Relaxed structures from a DFT study of IrCl(CO)3 adsorbed on Ir(111) precovered with 11.6 Al per nm²

They can include metastable forms and reference structures, such as a clean host or a free molecule. Learned potentials proposed many of the starting structures, and made any amorphous part.

A slab (Al12C3ClIr97O3), relaxed in rev-vdW-DF2 with the first 64 atoms held:
116
Lattice="10.9144 0 0 -5.4572 9.4522 0 0 0 32.5" pbc="T T F"
Ir 1.364 0.788 6
Ir 4.093 0.788 6
Ir 6.822 0.788 6
Ir 9.55 0.788 6
Ir 0 3.151 6
Ir 2.729 3.151 6
Ir 5.457 3.151 6
Ir 8.186 3.151 6
Ir -1.364 5.514 6
Ir 1.364 5.514 6
Ir 4.093 5.514 6
Ir 6.822 5.514 6
Ir -2.729 7.877 6
Ir 0 7.877 6
Ir 2.729 7.877 6
Ir 5.457 7.877 6
Ir 0 0 8.228
Ir 2.729 0 8.228
Ir 5.457 0 8.228
Ir 8.186 0 8.228
Ir -1.364 2.363 8.228
Ir 1.364 2.363 8.228
Ir 4.093 2.363 8.228
Ir 6.822 2.363 8.228
Ir -2.729 4.726 8.228
Ir 0 4.726 8.228
Ir 2.729 4.726 8.228
Ir 5.457 4.726 8.228
Ir -4.093 7.089 8.228
Ir -1.364 7.089 8.228
Ir 1.364 7.089 8.228
Ir 4.093 7.089 8.228
Ir 0 1.575 10.456
Ir 2.729 1.575 10.456
Ir 5.457 1.575 10.456
Ir 8.186 1.575 10.456
Ir -1.364 3.938 10.456
Ir 1.364 3.938 10.456
Ir 4.093 3.938 10.456
Ir 6.822 3.938 10.456
Ir -2.729 6.301 10.456
Ir 0 6.301 10.456
Ir 2.729 6.301 10.456
Ir 5.457 6.301 10.456
Ir -4.093 8.665 10.456
Ir -1.364 8.665 10.456
Ir 1.364 8.665 10.456
Ir 4.093 8.665 10.456
Ir 1.364 0.788 12.684
Ir 4.093 0.788 12.684
Ir 6.822 0.788 12.684
Ir 9.55 0.788 12.684
Ir 0 3.151 12.684
Ir 2.729 3.151 12.684
Ir 5.457 3.151 12.684
Ir 8.186 3.151 12.684
Ir -1.364 5.514 12.684
Ir 1.364 5.514 12.684
Ir 4.093 5.514 12.684
Ir 6.822 5.514 12.684
Ir -2.729 7.877 12.684
Ir 0 7.877 12.684
Ir 2.729 7.877 12.684
Ir 5.457 7.877 12.684
Ir 5.439 0.008 14.897
Ir -1.349 2.358 14.893
Ir 1.38 2.362 14.915
Ir 4.088 2.355 14.899
Ir 6.813 2.362 14.896
Ir 0.011 4.728 14.881
Ir 2.734 4.722 14.928
Ir 5.46 4.724 14.876
Ir 8.172 4.729 14.878
Ir -4.082 7.093 14.901
Ir -1.358 7.096 14.917
Ir 1.367 7.079 14.879
Ir 4.095 7.084 14.891
Ir -5.442 9.448 14.887
Ir -2.722 9.448 14.911
Ir 2.738 9.446 14.879
Ir 0.001 1.561 17.149
Ir 8.21 1.559 17.117
Ir -1.365 3.939 17.06
Ir 4.116 3.935 17.132
Ir 0.039 6.28 17.11
Ir 5.454 6.285 17.104
Ir 1.376 8.658 17.053
Ir 4.1 8.671 17.126
Ir 2.736 1.592 17.192
Ir 5.465 1.58 17.171
Ir 6.816 3.927 17.159
Ir -2.705 6.273 17.18
Ir -4.121 8.656 17.168
Ir 1.34 3.928 17.283
Ir 2.743 6.325 17.293
Ir -1.342 8.652 17.296
Al 2.551 0.098 19.128
Al -0.266 3.164 19.149
Al 6.67 7.05 19.136
Al 2.631 8.084 19.148
Al 9.57 0.777 19.191
Al 6.911 2.314 19.153
Al 2.888 3.093 19.163
Al -2.667 4.62 19.184
Al 4.321 5.454 19.182
Al -1.172 6.943 19.208
Al 0.21 9.404 19.177
Al 1.372 5.528 19.297
Ir 2.986 4.626 21.224
Cl 2.542 0.501 21.25
C 4.495 3.624 21.86
C 1.476 3.799 22.096
C 3.127 6.34 22.109
O 5.394 3.011 22.247
O 0.586 3.311 22.642
O 3.224 7.349 22.657

A slab (Al12C3ClIr97O3), relaxed in rev-vdW-DF2 with the first 64 atoms held:
116
Lattice="10.9144 0 0 -5.4572 9.4522 0 0 0 32.5" pbc="T T F"
Ir 1.364 0.788 6
Ir 4.093 0.788 6
Ir 6.822 0.788 6
Ir 9.55 0.788 6
Ir 0 3.151 6
Ir 2.729 3.151 6
Ir 5.457 3.151 6
Ir 8.186 3.151 6
Ir -1.364 5.514 6
Ir 1.364 5.514 6
Ir 4.093 5.514 6
Ir 6.822 5.514 6
Ir -2.729 7.877 6
Ir 0 7.877 6
Ir 2.729 7.877 6
Ir 5.457 7.877 6
Ir 0 0 8.228
Ir 2.729 0 8.228
Ir 5.457 0 8.228
Ir 8.186 0 8.228
Ir -1.364 2.363 8.228
Ir 1.364 2.363 8.228
Ir 4.093 2.363 8.228
Ir 6.822 2.363 8.228
Ir -2.729 4.726 8.228
Ir 0 4.726 8.228
Ir 2.729 4.726 8.228
Ir 5.457 4.726 8.228
Ir -4.093 7.089 8.228
Ir -1.364 7.089 8.228
Ir 1.364 7.089 8.228
Ir 4.093 7.089 8.228
Ir 0 1.575 10.456
Ir 2.729 1.575 10.456
Ir 5.457 1.575 10.456
Ir 8.186 1.575 10.456
Ir -1.364 3.938 10.456
Ir 1.364 3.938 10.456
Ir 4.093 3.938 10.456
Ir 6.822 3.938 10.456
Ir -2.729 6.301 10.456
Ir 0 6.301 10.456
Ir 2.729 6.301 10.456
Ir 5.457 6.301 10.456
Ir -4.093 8.665 10.456
Ir -1.364 8.665 10.456
Ir 1.364 8.665 10.456
Ir 4.093 8.665 10.456
Ir 1.364 0.788 12.684
Ir 4.093 0.788 12.684
Ir 6.822 0.788 12.684
Ir 9.55 0.788 12.684
Ir 0 3.151 12.684
Ir 2.729 3.151 12.684
Ir 5.457 3.151 12.684
Ir 8.186 3.151 12.684
Ir -1.364 5.514 12.684
Ir 1.364 5.514 12.684
Ir 4.093 5.514 12.684
Ir 6.822 5.514 12.684
Ir -2.729 7.877 12.684
Ir 0 7.877 12.684
Ir 2.729 7.877 12.684
Ir 5.457 7.877 12.684
Ir 5.448 0 14.88
Ir -1.352 2.353 14.884
Ir 1.376 2.366 14.9
Ir 4.09 2.361 14.896
Ir 6.82 2.364 14.87
Ir -2.734 4.734 14.88
Ir 0.016 4.742 14.907
Ir 2.721 4.73 14.891
Ir 5.457 4.729 14.896
Ir -4.081 7.083 14.918
Ir -1.367 7.091 14.927
Ir 1.359 7.067 14.907
Ir 4.096 7.078 14.9
Ir -5.443 9.444 14.866
Ir -2.717 9.445 14.918
Ir 2.743 9.446 14.884
Ir 0.001 1.559 17.135
Ir 5.478 1.579 17.148
Ir 8.195 1.57 17.106
Ir -1.342 3.918 17.051
Ir 6.829 3.919 17.148
Ir 4.07 3.951 17.113
Ir -4.114 8.676 17.15
Ir 1.393 8.655 17.051
Ir 4.107 8.671 17.135
Ir 2.714 1.591 17.159
Ir 1.359 3.924 17.235
Ir -2.724 6.279 17.226
Ir 2.738 6.313 17.235
Ir 5.437 6.306 17.159
Ir -1.343 8.672 17.226
Ir -0.003 6.303 17.259
Al -0.098 3.102 19.147
Al -2.548 4.547 19.123
Al 2.721 7.986 19.147
Al 0.245 9.385 19.123
Al 2.583 0.101 19.181
Al 9.495 0.82 19.183
Al 6.926 2.302 19.197
Al 3.99 2.465 19.159
Al 5.318 4.765 19.159
Al 1.421 5.481 19.182
Al 6.661 7.164 19.181
Al -1.396 7.107 19.257
Ir -2.95 8.005 21.239
Cl 1.536 5.409 21.337
C -4.509 8.905 21.901
C -2.997 6.278 22.102
C -1.478 8.909 22.102
O -5.445 9.445 22.307
O 4.842 0.004 22.635
O 7.875 5.257 22.635

A slab (Al12C3ClIr97O3), relaxed in rev-vdW-DF2 with the first 64 atoms held:
116
Lattice="10.9144 0 0 -5.4572 9.4522 0 0 0 32.5" pbc="T T F"
Ir 1.364 0.788 6
Ir 4.093 0.788 6
Ir 6.822 0.788 6
Ir 9.55 0.788 6
Ir 0 3.151 6
Ir 2.729 3.151 6
Ir 5.457 3.151 6
Ir 8.186 3.151 6
Ir -1.364 5.514 6
Ir 1.364 5.514 6
Ir 4.093 5.514 6
Ir 6.822 5.514 6
Ir -2.729 7.877 6
Ir 0 7.877 6
Ir 2.729 7.877 6
Ir 5.457 7.877 6
Ir 0 0 8.228
Ir 2.729 0 8.228
Ir 5.457 0 8.228
Ir 8.186 0 8.228
Ir -1.364 2.363 8.228
Ir 1.364 2.363 8.228
Ir 4.093 2.363 8.228
Ir 6.822 2.363 8.228
Ir -2.729 4.726 8.228
Ir 0 4.726 8.228
Ir 2.729 4.726 8.228
Ir 5.457 4.726 8.228
Ir -4.093 7.089 8.228
Ir -1.364 7.089 8.228
Ir 1.364 7.089 8.228
Ir 4.093 7.089 8.228
Ir 0 1.575 10.456
Ir 2.729 1.575 10.456
Ir 5.457 1.575 10.456
Ir 8.186 1.575 10.456
Ir -1.364 3.938 10.456
Ir 1.364 3.938 10.456
Ir 4.093 3.938 10.456
Ir 6.822 3.938 10.456
Ir -2.729 6.301 10.456
Ir 0 6.301 10.456
Ir 2.729 6.301 10.456
Ir 5.457 6.301 10.456
Ir -4.093 8.665 10.456
Ir -1.364 8.665 10.456
Ir 1.364 8.665 10.456
Ir 4.093 8.665 10.456
Ir 1.364 0.788 12.684
Ir 4.093 0.788 12.684
Ir 6.822 0.788 12.684
Ir 9.55 0.788 12.684
Ir 0 3.151 12.684
Ir 2.729 3.151 12.684
Ir 5.457 3.151 12.684
Ir 8.186 3.151 12.684
Ir -1.364 5.514 12.684
Ir 1.364 5.514 12.684
Ir 4.093 5.514 12.684
Ir 6.822 5.514 12.684
Ir -2.729 7.877 12.684
Ir 0 7.877 12.684
Ir 2.729 7.877 12.684
Ir 5.457 7.877 12.684
Ir 2.729 0 14.902
Ir -1.355 2.357 14.876
Ir 1.367 2.368 14.886
Ir 4.094 2.366 14.904
Ir 6.81 2.37 14.877
Ir 0.011 4.724 14.894
Ir 2.732 4.731 14.902
Ir 5.457 4.732 14.92
Ir 8.176 4.73 14.877
Ir -1.364 7.09 14.892
Ir 1.373 7.083 14.896
Ir 4.099 7.082 14.9
Ir 6.819 7.082 14.91
Ir 0.01 9.446 14.91
Ir 2.732 9.444 14.884
Ir 5.459 9.437 14.878
Ir 0 1.568 17.133
Ir 2.711 1.584 17.14
Ir 8.195 1.566 17.075
Ir -1.351 3.922 17.08
Ir 4.077 3.936 17.143
Ir 0.019 6.296 17.132
Ir -4.096 8.683 17.132
Ir 1.39 8.654 17.121
Ir 5.473 1.568 17.181
Ir 1.361 3.918 17.224
Ir 6.848 3.922 17.174
Ir -2.697 6.285 17.155
Ir 2.724 6.3 17.193
Ir -1.349 8.658 17.173
Ir 4.098 8.691 17.154
Ir 5.453 6.312 17.263
Al 9.416 0.777 19.135
Al 1.375 5.557 19.121
Al 2.639 0.075 19.183
Al 6.981 2.235 19.198
Al 3.985 2.407 19.19
Al -0.096 3.097 19.157
Al -2.544 4.637 19.194
Al 5.427 4.681 19.204
Al -1.199 7.043 19.202
Al -4.024 7.127 19.181
Al 3.845 7.301 19.192
Al 0.161 9.358 19.187
Cl 1.866 5.319 21.309
Ir 3.649 7.053 21.721
C 4.974 8.336 21.84
O -5.133 9.141 22.052
C 2.23 8.222 22.342
C 4.701 5.656 22.564
O 1.439 8.97 22.724
O 5.381 4.873 23.073

A slab (Al12C3ClIr97O3), relaxed in rev-vdW-DF2 with the first 64 atoms held:
116
Lattice="10.9144 0 0 -5.4572 9.4522 0 0 0 32.5" pbc="T T F"
Ir 1.364 0.788 6
Ir 4.093 0.788 6
Ir 6.822 0.788 6
Ir 9.55 0.788 6
Ir 0 3.151 6
Ir 2.729 3.151 6
Ir 5.457 3.151 6
Ir 8.186 3.151 6
Ir -1.364 5.514 6
Ir 1.364 5.514 6
Ir 4.093 5.514 6
Ir 6.822 5.514 6
Ir -2.729 7.877 6
Ir 0 7.877 6
Ir 2.729 7.877 6
Ir 5.457 7.877 6
Ir 0 0 8.228
Ir 2.729 0 8.228
Ir 5.457 0 8.228
Ir 8.186 0 8.228
Ir -1.364 2.363 8.228
Ir 1.364 2.363 8.228
Ir 4.093 2.363 8.228
Ir 6.822 2.363 8.228
Ir -2.729 4.726 8.228
Ir 0 4.726 8.228
Ir 2.729 4.726 8.228
Ir 5.457 4.726 8.228
Ir -4.093 7.089 8.228
Ir -1.364 7.089 8.228
Ir 1.364 7.089 8.228
Ir 4.093 7.089 8.228
Ir 0 1.575 10.456
Ir 2.729 1.575 10.456
Ir 5.457 1.575 10.456
Ir 8.186 1.575 10.456
Ir -1.364 3.938 10.456
Ir 1.364 3.938 10.456
Ir 4.093 3.938 10.456
Ir 6.822 3.938 10.456
Ir -2.729 6.301 10.456
Ir 0 6.301 10.456
Ir 2.729 6.301 10.456
Ir 5.457 6.301 10.456
Ir -4.093 8.665 10.456
Ir -1.364 8.665 10.456
Ir 1.364 8.665 10.456
Ir 4.093 8.665 10.456
Ir 1.364 0.788 12.684
Ir 4.093 0.788 12.684
Ir 6.822 0.788 12.684
Ir 9.55 0.788 12.684
Ir 0 3.151 12.684
Ir 2.729 3.151 12.684
Ir 5.457 3.151 12.684
Ir 8.186 3.151 12.684
Ir -1.364 5.514 12.684
Ir 1.364 5.514 12.684
Ir 4.093 5.514 12.684
Ir 6.822 5.514 12.684
Ir -2.729 7.877 12.684
Ir 0 7.877 12.684
Ir 2.729 7.877 12.684
Ir 5.457 7.877 12.684
Ir 2.734 0.004 14.893
Ir 5.46 0.002 14.886
Ir 9.553 2.344 14.895
Ir 1.363 2.352 14.908
Ir 4.097 2.363 14.881
Ir 6.824 2.36 14.878
Ir 0.011 4.724 14.895
Ir 2.728 4.729 14.893
Ir 5.46 4.727 14.887
Ir 8.179 4.726 14.875
Ir -1.367 7.092 14.877
Ir 1.372 7.088 14.905
Ir 4.1 7.099 14.91
Ir 6.822 7.08 14.898
Ir 2.745 9.448 14.902
Ir 5.456 9.443 14.933
Ir 2.742 1.582 17.131
Ir 8.2 1.564 17.11
Ir -1.339 3.929 17.078
Ir 4.081 3.949 17.108
Ir -2.701 6.291 17.145
Ir 0.005 6.293 17.123
Ir 2.735 6.282 17.148
Ir 5.461 6.3 17.136
Ir -4.058 8.646 17.149
Ir -1.353 8.643 17.125
Ir 1.388 8.654 17.124
Ir 5.472 1.573 17.157
Ir 1.372 3.942 17.164
Ir 6.845 3.935 17.166
Ir 0.026 1.568 17.296
Ir 4.106 8.644 17.474
Al 3.972 2.453 19.15
Al -2.516 4.759 19.131
Al 5.336 4.801 19.143
Al 0.003 9.305 19.095
Al 1.615 0.764 19.204
Al 6.881 2.365 19.173
Al -0.134 3.287 19.229
Al 1.306 5.501 19.183
Al -2.366 7.667 19.211
Al 5.659 7.699 19.229
Al 2.485 7.816 19.218
Al 9.336 0.96 19.255
Cl 3.025 9.042 21.117
Ir -3.793 8.572 21.201
C 6.74 6.865 22.001
C -2.11 9.095 21.971
C 0.528 0.376 22.12
O 6.508 5.852 22.502
O -1.113 9.389 22.47
O -0.055 1.163 22.729

A slab (Al12Ir96), relaxed in rev-vdW-DF2 with the first 64 atoms held:
108
Lattice="10.9144 0 0 -5.4572 9.4522 0 0 0 32.5" pbc="T T F"
Ir 1.364 0.788 6
Ir 4.093 0.788 6
Ir 6.822 0.788 6
Ir 9.55 0.788 6
Ir 0 3.151 6
Ir 2.729 3.151 6
Ir 5.457 3.151 6
Ir 8.186 3.151 6
Ir -1.364 5.514 6
Ir 1.364 5.514 6
Ir 4.093 5.514 6
Ir 6.822 5.514 6
Ir -2.729 7.877 6
Ir 0 7.877 6
Ir 2.729 7.877 6
Ir 5.457 7.877 6
Ir 0 0 8.228
Ir 2.729 0 8.228
Ir 5.457 0 8.228
Ir 8.186 0 8.228
Ir -1.364 2.363 8.228
Ir 1.364 2.363 8.228
Ir 4.093 2.363 8.228
Ir 6.822 2.363 8.228
Ir -2.729 4.726 8.228
Ir 0 4.726 8.228
Ir 2.729 4.726 8.228
Ir 5.457 4.726 8.228
Ir -4.093 7.089 8.228
Ir -1.364 7.089 8.228
Ir 1.364 7.089 8.228
Ir 4.093 7.089 8.228
Ir 0 1.575 10.456
Ir 2.729 1.575 10.456
Ir 5.457 1.575 10.456
Ir 8.186 1.575 10.456
Ir -1.364 3.938 10.456
Ir 1.364 3.938 10.456
Ir 4.093 3.938 10.456
Ir 6.822 3.938 10.456
Ir -2.729 6.301 10.456
Ir 0 6.301 10.456
Ir 2.729 6.301 10.456
Ir 5.457 6.301 10.456
Ir -4.093 8.665 10.456
Ir -1.364 8.665 10.456
Ir 1.364 8.665 10.456
Ir 4.093 8.665 10.456
Ir 1.364 0.788 12.684
Ir 4.093 0.788 12.684
Ir 6.822 0.788 12.684
Ir 9.55 0.788 12.684
Ir 0 3.151 12.684
Ir 2.729 3.151 12.684
Ir 5.457 3.151 12.684
Ir 8.186 3.151 12.684
Ir -1.364 5.514 12.684
Ir 1.364 5.514 12.684
Ir 4.093 5.514 12.684
Ir 6.822 5.514 12.684
Ir -2.729 7.877 12.684
Ir 0 7.877 12.684
Ir 2.729 7.877 12.684
Ir 5.457 7.877 12.684
Ir 2.733 -0.001 14.901
Ir -1.357 2.36 14.891
Ir 1.363 2.364 14.886
Ir 4.096 2.36 14.901
Ir 6.815 2.369 14.894
Ir 0.007 4.721 14.892
Ir 2.734 4.723 14.88
Ir 5.462 4.727 14.909
Ir 8.178 4.731 14.894
Ir -4.091 7.085 14.908
Ir -1.373 7.092 14.894
Ir 1.365 7.09 14.883
Ir 4.097 7.087 14.878
Ir -5.452 9.448 14.879
Ir 0.005 9.449 14.908
Ir 2.728 9.451 14.882
Ir 2.71 1.586 17.14
Ir 8.206 1.556 17.104
Ir -1.342 3.926 17.103
Ir 4.076 3.939 17.13
Ir 0.026 6.293 17.105
Ir 2.719 6.292 17.122
Ir 1.39 8.65 17.115
Ir -4.101 8.679 17.129
Ir 4.096 8.678 17.122
Ir 0.006 1.569 17.177
Ir 5.473 1.566 17.193
Ir 1.373 3.937 17.18
Ir 6.84 3.927 17.198
Ir -2.709 6.291 17.197
Ir 5.435 6.314 17.202
Ir -1.348 8.655 17.194
Al 2.615 0.078 19.183
Al 9.466 0.717 19.18
Al 6.985 2.24 19.204
Al 3.968 2.423 19.183
Al -0.032 3.168 19.182
Al -2.568 4.634 19.202
Al 5.365 4.73 19.206
Al 1.383 5.624 19.18
Al -1.176 7.01 19.204
Al 6.772 7.167 19.206
Al 3.719 7.305 19.194
Al 0.176 9.351 19.194
